First-principles data

crystal, space group, case, theory, remark, a-axis lattice constant [angstrom], lattice parameter b [angstrom], lattice constant c [angstrom], calculated density [g/cm^3], ⟨dNN⟩ [angstrom], shortest bond length from Mo to its first coordination sphere [angstrom]
Mo3CrN4, #10, +1% equibiaxial strain in (001), DFT-PBEsol, doubtful, 4.892, 2.832, 5.484, 8.654, 2.104, 2.113